First-principles data

Crystal; Symmetry; System; expt.; Theory; Remark; Computed band gap [eV]
intermetallic SrAg3; Pmmn; -; -; HSE06 hybrid DFT; -; 0.00
C8H6Br2N2; Pca21; -; -; MS-PBEl; -; 3.30
CF5NS2; P-1; +2% biaxial strain in the (100) plane, other dimensions held; -; r²SCAN0; -; 5.73
chromium carbide Cr3C2; Cmcm; +3% biaxial strain in the (001) plane, other dimensions held; unstrained Cr3C2 (Pnma): band gap = 0 eV (metallic, no gap); GGA-PBEsol; -; 0.00
intermetallic InBi; P4/nmm; +2% uniaxial strain along [110]; -; HSE06 hybrid DFT; -; 0.00
intermetallic NpAlGa; P6/mmm; P6/mmm order with 20% unlike pairs; -; HSE06 hybrid DFT; -; 0.00
Lu2CN2O2; P-3m1; -; -; HSE06 hybrid DFT; -; 5.20
Ba3Sr3Ir3Al2Ga; Cm; -; -; r2SCAN meta-GGA; -; 0.00
intermetallic Sc5RuPd4; P4/mmm; -; -; HISS; -; 0.00
scandium gallium aluminum nitride Sc3GaAl4N8; Cm; -; -; GGA-PBEsol; -; 3.12
intermetallic TaNi; Pnma; -; -; GGA-PBEsol; -; 0.00
scandium cobalt aluminum germanide Sc2CoAl4Ge2; I4/mmm; -; -; GGA-PBEsol; -; 0.00
YSiGe; P6/mmm; -; -; HSE06 hybrid DFT; -; 0.00
In4AlP4As; I-4m2; -; -; HSE06 hybrid DFT; -; 1.53
C4H8N2O2Se; P-1; +1.5% uniaxial strain along [010]; -; r²SCAN+rVV10; -; 2.59
Ba2SrCaP2O; Immm; -; -; B1WC; -; 1.23
ruthenium cobalt nickel silicide RuCoNi2Si8; R-3m; at 12 GPa; -; HISS; -; 0.00
intermetallic Sr2Zn3Al; P-6m2; -2% biaxial strain in the (11-20) plane; -; r2SCAN meta-GGA; -; 0.00
Ga5N2P2As; C2; Imm2 order; -; r2SCAN meta-GGA; -; 0.84
Al4Si3GeO14; R-3m; on the lattice of Sc4Si3GeO14; -; GW (G0W0 from PBE); -; 4.25
Y2Co3RhB4C2; C222; -; -; HSE06 hybrid DFT; -; 0.00
intermetallic WCo5; Amm2; -; -; GGA-PBEsol; -; 0.00
Ba2IrRhAs2F2; P-4m2; -; -; PBEsol+DMFT; -; 0.00
intermetallic NiIrPt4Al8; P2/m; -; -; r2SCAN meta-GGA; -; 0.00
neodymium gallium oxide NdGaO3; Pm-3m; -; NdGaO3 (Pnma): band gap = 3.8 eV (single crystal); GGA-PBEsol; -; 0.00
iron indium tin oxide FeIn2SnO6; R-3; spins ferromagnetic; -; r2SCAN meta-GGA; doubtful: the run may have ended in a false, metastable or unconverged electronic or spin state; 0.00
scandium telluride Sc2Te; P63mc; -; -; HSE06 hybrid DFT; -; 0.00
In2F3; C2/m; -; -; DD-r²SCANH; -; 2.69
zirconium selenide ZrSe2; R-3m; -; ZrSe2 (P-3m1): band gap = 1.2 eV; HSE06+D3; doubtful: two programs disagree under rev-vdW-DF2; 0.98
zirconium platinum nickel silicide Zr2PtNi3Si4; P-4m2; -; -; HSE06 hybrid DFT; -; 0.00
SiO2; P21/c; -; SiO2 (phase not stated): band gap = 8.95 eV; GGA-PBEsol; -; 5.68
S; P21/c; +1% biaxial strain in the (010) plane; unstrained S (orthorhombic, Fddd): band gap = 2.6 eV; revM06; -; 4.97